First-principles data

AgP$_{2}$ (silver diphosphide) in P2$_{1}$/c was studied in r²SCAN+rVV10, where its E$_{f}$ equals -0.04 eV per atom. Experiment gives it a formation enthalpy of -10.7 kcal/mol (298 K).
Within GGA-PBEsol, LiZnGe in F$\bar{4}$3m is found to have an E$_{f}$ of -0.15 eV per atom.
Ni7O6(SeO4) in R-3m was studied in r²SCAN+U, where its E$_{f}$ equals -1.09 eV per atom.
CoNiBe$_{2}$ in P4/mmm was studied in r²SCAN+rVV10, where its E$_{f}$ equals -0.34 eV per atom.
Within HSE, wurtzite aluminum antimonide in P6$_{3}$mc is found to have an E$_{f}$ of -0.28 eV per atom. Experiment gives AlSb (sphalerite, F-43m) a formation enthalpy of -12.44 kcal/mol, or -0.2697 eV/atom (298 K, extrapolated from 800 K with constant ΔCp, solid-electrolyte emf).
Within r²SCAN+rVV10, Li$_{2}$Mg$_{2}$InGa$_{3}$Al$_{2}$Te$_{8}$ in P2$_{1}$ is found to have an E$_{f}$ of -0.66 eV per atom.
Within r²SCAN, BaCd$_{3}$Sn$_{4}$P$_{8}$ in P$\bar{4}$ is found to have an E$_{f}$ of -0.20 eV per atom.
SnTe (tin telluride) in Pnma was studied in r²SCAN, where its E$_{f}$ equals -0.26 eV per atom. Measurements on SnTe (Fm-3m) find a formation enthalpy of -60.67 kJ/mol.
Within r²SCAN, BaHo$_{2}$PdO$_{5}$ in Pnma is found to have an E$_{f}$ of -2.98 eV per atom.
Within r²SCAN, Ni3Be2Zn in P-3m1 is found to have an E$_{f}$ of -0.31 eV per atom.
ThRu4Sb12 in Im-3 was studied in r²SCAN, where its E$_{f}$ equals -0.38 eV per atom.
Within r²SCAN+rVV10, SrSbO2I in Cmcm is found to have an E$_{f}$ of -2.10 eV per atom.